Crystal	Symmetry	Method	Result
CaCd2Cs2Te4	C2/m, #12	r²SCAN	me* 0.42 m₀
Co2In3Nb3	P-62m, #189	MACE-MPA-0 (machine-learned potential)	ΔEf -0.04 eV/atom